{"compound": "gaseous BCl2SiClF2", "method": "ωB97X-D3(BJ)", "dipole moment [D]": 1.27}
{"compound": "gaseous Mo((CH3)3CN)2(N(CH3)2)2", "method": "ωB97X-D3(BJ)", "dipole moment [D]": 0.44}
{"compound": "isolated neutral Mn–Au atom pair", "system": "lowest electronic state found, positive when Au carries the partial positive charge", "method": "scalar-relativistic r2SCAN", "dipole moment (0.3 Å apart) [D]": -0.09, "dipole moment (0.35 Å apart) [D]": -0.74, "dipole moment (0.4 Å apart) [D]": -0.20, "dipole moment (0.45 Å apart) [D]": 0.65, "dipole moment (0.5 Å apart) [D]": 2.94, "dipole moment (0.6 Å apart) [D]": -1.50}
{"compound": "gaseous AlMe2Cl(PMe3)", "method": "PBE0-D3(BJ)", "dipole moment [D]": 6.23, "HOMO energy [eV]": -7.00, "theoretical HOMO-LUMO gap [eV]": 6.46, "zero-point energy [kJ/mol]": 491.2, "standard entropy at 298 K [J/(mol K)]": 503, "harmonic wavenumber of the strongest infrared band [cm-1]": 690}